First-principles data

Formula, Case, Theory, Result
first intermediate in the aqueous cleavage of the Si-N bond of Si(NH2)2-NH in the ring Si(NH2)2NH(SiH2NH)3 (a cluster model of silicon nitride) by HF, "3 further explicit waters, etchant at 1 mol/L, associative path; at this point: adduct", ωB97M-V/SMD//B3LYP-D4, Si-N Wiberg bond order (bond to the leaving group) 0.76; intrinsic atomic orbital charge on the central Si 1.74 e; intrinsic atomic orbital charge on the leaving N -1.18 e; Si-F Wiberg bond order (new bond) 0.43
first transition state in the aqueous cleavage of the Si-N bond of Si(NH2)3-N(SiH3)2 (a cluster model of silicon nitride) by HF with H3O⁺, "3 further explicit waters, etchant at 1 mol/L, its parts already together, associative path; at this point: Si-O forms", ωB97M-V/SMD//B3LYP-D4, Si-N Wiberg bond order (bond to the leaving group) 0.86; intrinsic atomic orbital charge on the central Si 1.77 e; intrinsic atomic orbital charge on the leaving N -1.31 e; Si-O Wiberg bond order (forming bond) 0.03